DFT results

## CrB-type BV
DFT-r2SCAN results
ΔEf: -0.92 eV/atom
lab value: formation enthalpy = -138.49 kJ/mol (298 K)